[DFT (r2SCAN)] AlB2-type MgB2 (space group P6/mmm), +1.5% shear strain between [1-100] and [11-20]: density of electronic states g(E) within roughly 0.2 eV on either side of the Fermi level = 0.219 states/eV per atom, average vF = 8.687 10⁵ m/s, energy difference ΔE with respect to the unstrained lattice = 1.286 meV atom⁻¹, shearing stress = 2.947 GPa
[PET-MAD-S 1.6+D3(BJ) (machine-learned potential)] RbMg4Sb3 (space group #123), at 8 GPa: volume per atom = 25 A^3/atom
[vdW-DF-cx] RbZnAs (space group #194): elastic constant C13 = 5.81 GPa, elastic constant C33 = 36.41 GPa, elastic constant C44 = 11.74 GPa, Poisson's ratio νH in the Hill approximation = 0.222, longitudinal sound velocity vl (polycrystalline) = 3.536 km s⁻¹, aggregate shear-wave velocity VS = 2.113 km s⁻¹
[hybrid DFT (HSE06)] CaPdSiN (space group P4/nmm): frequency of the lowest Γ-point optical mode (negative values denote imaginary frequencies) = 101.3 1/cm
[DFT-PBEsol] Y3GaAlN5 (space group #160): calculated smallest valence-to-conduction band gap at the same k-point = 1.632 eV
[DFT (r2SCAN)] MgNi2In (space group #194): mass per unit volume = 7.094 g cm⁻³, average nearest-neighbor distance ⟨dNN⟩ = 2.489 Å, a-axis length = 4.276 Å, unit cell dimension c = 7.583 Å, shortest interatomic distance involving Ni = 2.401 Å
[PET-OMAD-S (machine-learned potential)] rocksaline MgMoN2, +2% uniaxial deformation along [0001], cell otherwise fixed: energy difference ΔE with respect to the unstrained lattice = 5.804 meV atom⁻¹, axial stress under uniaxial loading (tensile positive) = 9.631 GPa
[PET-OMat-S (machine-learned potential)] ZrPd6Pt2 (space group #71): volume per atom = 16 A^3/atom
[mBEEF] WIrO4 (space group #65): heat of formation = -1.4 eV/atom
[hybrid DFT (HSE06)] Y2Se3 (space group #167): heat of formation = -2.1 eV/atom
[DFT (LDA)] CrCu4In (space group #216): volume per atom = 13 A^3/atom
[DFT (r2SCAN)] Sc2Se3 (space group #71), uniaxial strain ∥ [010]: +1%: energy difference ΔE with respect to the unstrained lattice = 0.975 meV atom⁻¹, axial stress under uniaxial loading (tensile positive) = 1.324 GPa
[hybrid DFT (HSE06)] ordered In2.5Al0.5N2As (space group #156): volume per atom = 18 A^3/atom
[hybrid DFT (HSE06)] NaK2F3 (space group I4/mmm): me* = 0.56 m0
[DFT-PBEsol] AgAsSe (space group #62): heat of formation = 0.0 eV/atom
[SevenNet-l3i5 (machine-learned potential)] Au2AgSn3In2 (space group #115): volume per atom = 23 A^3/atom